First-principles data

The (100) face of NaBTiO4 (I-4, tetragonal) (thickness t = 7.4 Å) was studied in r2SCAN+D3(BJ)-ATM, where its E_vac − E_VBM equals 5.5 eV.
The (10-10) face of SrNiO3 (strontium nickel oxide) (P6_3mc, hexagonal) (thickness t = 13.9 Å) was studied in r2SCAN+rVV10, where its E_vac − E_VBM equals 4.5 eV.
The (110) face of MgHgTe2 (magnesium mercury telluride) (I-42d, tetragonal) (thickness t = 6.8 Å) was studied in HSE, where its E_vac − E_VBM equals 5.8 eV.
Within r2SCAN+SOC, the (11-20) face of RaCd2P2 (radium cadmium phosphide) (P-3m1, trigonal) (thickness t = 8.8 Å) is found to have an E_vac − E_VBM of 3.9 eV.
The (110) face of SrPSe3 (P2_1/c, monoclinic) (thickness t = 9.2 Å) was studied in vdW-DF3-opt1, where its E_vac − E_VBM equals 4.9 eV.
Within PBEsol+D3(BJ), an isolated sheet of Ga2Te5 (gallium telluride) (C2/m, monoclinic) (2L) is found to have an E_vac − E_VBM of 4.7 eV.
The (0001) face of Li2ZnSi (lithium zinc silicide) (P6_3/mmc, hexagonal) (thickness t = 4.1 Å) was studied in r2SCAN+D3(BJ), where its E_vac − E_VBM equals 1.9 eV.
An isolated sheet of GaGeSe (R-3m, rhombohedral) (2L) was studied in DFT-LDA, where its E_vac − E_VBM equals 5.1 eV.
Within PBEsol+D3(BJ), the (11-20) face of Zn2CdSTe2 (P3m1, trigonal) (thickness t = 4.2 Å) is found to have an E_vac − E_VBM of 5.7 eV.
Within GGA-PBEsol, the (010) face of IrAsTe (P2_1/c, monoclinic) (thickness t = 12.3 Å) is found to have an E_vac − E_VBM of 4.8 eV.
The (110) face of CaSiN2 (I-42d, tetragonal) (thickness t = 9.2 Å) was studied in r²SCAN, where its E_vac − E_VBM equals 4.6 eV.
An isolated sheet of Hf2SnS6 (hafnium tin sulfide) was studied in r²SCAN, where its E_vac − E_VBM equals 7.0 eV.
An isolated sheet of InSnS2Br (P2_1/m, monoclinic) (2L) was studied in SCAN, where its E_vac − E_VBM equals 6.4 eV.
The (10-10) face of Ca3N2 (calcium nitride) (R-3c, rhombohedral) (thickness t = 3.5 Å) was studied in GGA-PBEsol, where its E_vac − E_VBM equals 2.2 eV.
The (010) face of CsZnAs (cesium zinc arsenide) (C2/m, monoclinic) (thickness t = 4.2 Å) was studied in LDA+U, where its E_vac − E_VBM equals 3.3 eV.
Within HSE, the (010) face of MoCuO4-III (thickness t = 4.8 Å) (remark: not the ground state) is found to have an E_vac − E_VBM of 8.4 eV.